FeP2S4 [C2/m] by DFT (LDA) -> density of states within about 0.2 eV of the Fermi level 0.443 states/eV per atom
Ru4PtGa5 intermetallic [P4/mmm] by DFT (LDA) -> density of states within about 0.2 eV of the Fermi level 0.707 states/eV per atom
A15 AuNb3, uniaxially strained by +1.5% along [001], zero transverse strain by optB88-vdW -> density of states within about 0.2 eV of the Fermi level 1.482 states/eV per atom
Mo3Mn5 intermetallic [P4/mmm] by DFT (LDA) -> density of states within about 0.2 eV of the Fermi level 1.546 states/eV per atom, spin polarisation near the Fermi level 47.63 %, largest spin moment on one atom 1.314 μB
MnPd2Li [Fm-3m], on the lattice of MnPd2Ga by TM -> density of states within about 0.2 eV of the Fermi level 0.261 states/eV per atom, mean Fermi velocity 7.601 10⁵ m/s, spin polarisation near the Fermi level -6.24 %, largest spin moment on one atom 3.962 μB
Zr5W2 intermetallic [R-3m] by DFT-r2SCAN (remark: doubtful: the cells may differ in a second way, such as a distortion that only some of them made, so their differences needn't come from the stated change) -> density of states within about 0.2 eV of the Fermi level 1.155 states/eV per atom, shear modulus (Hill average) 40.15 GPa, Young's modulus (Hill average) 107.9 GPa, elastic constant C11 170.6 GPa, elastic constant C12 85.15 GPa, elastic constant C13 79.10 GPa
Hf2CrPt [P4/mmm] by DFT-r2SCAN -> density of states within about 0.2 eV of the Fermi level 0.660 states/eV per atom, mean Fermi velocity 4.140 10⁵ m/s, spin polarisation near the Fermi level -50.65 %, largest spin moment on one atom 1.292 μB
argentic fluoride (AgF2) [Immm], ε_biax = +3% in the (010) plane by MS-B86bl -> density of states within about 0.2 eV of the Fermi level 0.477 states/eV per atom, mean Fermi velocity 2.454 10⁵ m/s